{"formula": "Ti4WMn5", "sg": "P4/mmm", "case": "(101) surface, 11.6 Å film", "xc": "DFT (PBEsol)", "net magnetization [μ_B/atom]": 0.3}
{"formula": "(100)-oriented Pt₃Co₈ surface", "sg": "C2/m", "case": "7.8 Å thick layer", "xc": "DFT (PBEsol)", "net magnetization [μ_B/atom]": 1.4}
{"formula": "(112̄0)-oriented WCrCN surface", "sg": "P3m1", "case": "4.2 Å thick layer", "xc": "PBEsol+SOC", "net magnetization [μ_B/atom]": 0.1}
{"formula": "TiY₃O₆", "sg": "R3", "xc": "DFT (PBEsol)", "net magnetization [μ_B/atom]": 0.1}
{"formula": "Co₂Mn₃Te₆", "sg": "R3̄", "xc": "DFT (r2SCAN)", "net magnetization [μ_B/atom]": 1.4}
{"formula": "VHfSe₃Te", "sg": "Pm", "xc": "rev-vdW-DF2", "remark": "doubtful: the cell isn't fully relaxed", "net magnetization [μ_B/atom]": 0.2}
{"formula": "(100)-oriented UOSe surface", "sg": "P4/nmm", "case": "5.7 Å thick layer", "xc": "MS0", "net magnetization [μ_B/atom]": 0.7}
{"formula": "MnPd2In", "sg": "Fm-3m", "case": "(110) surface, 8.9 Å film", "xc": "DFT (r2SCAN)", "net magnetization [μ_B/atom]": 1.1}
{"formula": "NiCo₃Ca₄O₄", "sg": "Fmmm", "xc": "DFT (r2SCAN)", "net magnetization [μ_B/atom]": 0.3}
{"formula": "AlNi₂Pt₆", "case": "(001)-oriented film, thickness ≈ 8 Å, indices referred to the ordered cell", "xc": "hybrid DFT (HSE06)", "net magnetization [μ_B/atom]": 0.4}
{"formula": "AlCr₃Mn₂Se₈", "sg": "R3̄m", "xc": "DFT-LDA", "net magnetization [μ_B/atom]": 1.4}
{"formula": "NiCsC₂N₂Br", "sg": "I4/mmm", "xc": "hybrid DFT (HSE06)", "net magnetization [μ_B/atom]": 0.1}
{"formula": "ZrFe4Si2", "sg": "P42/mnm", "case": "(001) surface, 3.7 Å film", "xc": "DFT (r2SCAN)", "net magnetization [μ_B/atom]": 1.7}
{"formula": "(100)-oriented Rh₂UGe₂ surface", "sg": "P4/nmm", "case": "8.3 Å thick layer", "xc": "DFT (PBEsol)", "remark": "not the ground state", "net magnetization [μ_B/atom]": 0.4}
{"formula": "LaRuSbO6", "sg": "P312", "case": "(11-20) surface, 7.9 Å film", "xc": "hybrid DFT (HSE06)", "net magnetization [μ_B/atom]": 0.2}
{"formula": "AlCr₅", "sg": "P4/mmm", "xc": "DFT (PBEsol)", "remark": "doubtful", "net magnetization [μ_B/atom]": 0.4}